monoclinic Zr2Pt2TeS2Se5 in Pm by DFT-HSE06 (remark: doubtful: it includes the strain energy of another functional's geometry) => alloy formation enthalpy from the Pm parent compounds Zr2Pt2S3Se5 and Zr2Pt2Te3Se5 74.77 meV atom⁻¹